DFT results

harmonic transition-state theory on RPBE//rev-vdW-DF2 gives CHCF(a) → CCF(a) + H(a) on the Ir(111) facet a log10 k<sub>fwd</sub> (s⁻¹) at 200 °C of -1.6, a log10 k<sub>fwd</sub> (s⁻¹) at 300 °C of 1.0, a log10 k<sub>fwd</sub> (s⁻¹) at 400 °C of 2.8, a common logarithm of the rate constant of the back reaction in s⁻¹ per site, at 300 °C and unit coverages of 6.3 and a log10 of the reactive sticking probability at 300 °C of 0.0. harmonic transition-state theory on rev-vdW-DF2 predicts that the reaction MoHCp(CO)2* → MoCp(CO)2* + H* on Mo(110) (remark: this method missed its lab check on barriers) has a log10 k<sub>fwd</sub> (s⁻¹) at 200 °C of 12.9, a log10 k<sub>fwd</sub> (s⁻¹) at 300 °C of 13.0, a log10 k<sub>fwd</sub> (s⁻¹) at 400 °C of 13.0 and a common logarithm of the rate constant of the back reaction in s⁻¹ per site, at 300 °C and unit coverages of 9.3. harmonic transition-state theory on rev-vdW-DF2 gives the elementary step NH(ads) + O(ads) → OH(ads) + N(ads) on Ru(0001) (remark: this method missed its lab check on barriers) a log10 of the forward rate coefficient in s⁻¹ per surface site at 200 °C, for unit coverages of the reactants of -3.6, a log10 of the forward rate coefficient in s⁻¹ per surface site at 300 °C, for unit coverages of the reactants of -0.6, a log10 of the forward rate coefficient in s⁻¹ per surface site at 400 °C, for unit coverages of the reactants of 1.5 and a common logarithm of the rate constant of the back reaction in s⁻¹ per site, at 300 °C and unit coverages of 3.5. harmonic transition-state theory on RPBE//rev-vdW-DF2 gives the elementary step COOH* + * → CO* + OH* on Rh(211) a log10 k<sub>fwd</sub> (s⁻¹) at 200 °C of 9.0, a log10 k<sub>fwd</sub> (s⁻¹) at 300 °C of 9.8, a log10 k<sub>fwd</sub> (s⁻¹) at 400 °C of 10.4 and a common logarithm of the rate constant of the back reaction in s⁻¹ per site, at 300 °C and unit coverages of 0.6. harmonic transition-state theory on optB88-vdW//rev-vdW-DF2 gives CH<sub>2</sub>OH* → HCHO* + H* on the Mo/Si-terminated (110) surface of tetragonal MoSi<sub>2</sub> (remark: the same calculation in rev-vdW-DF2 missed its lab check on barriers) a log10 k<sub>fwd</sub> (s⁻¹) at 200 °C of 6.7, a log10 k<sub>fwd</sub> (s⁻¹) at 300 °C of 7.8, a log10 k<sub>fwd</sub> (s⁻¹) at 400 °C of 8.5 and a common logarithm of the rate constant of the back reaction in s⁻¹ per site, at 300 °C and unit coverages of -0.5.